DFT results

| Crystal | Space group | System | Method | r2SCAN+U+V max. site moment [μ_B] |
|---|---|---|---|---|
| Sc$_{5}$CuS$_{8}$ | F-43m | element: Sc | r2SCAN+U+V (U and V by linear response) | 0.00 |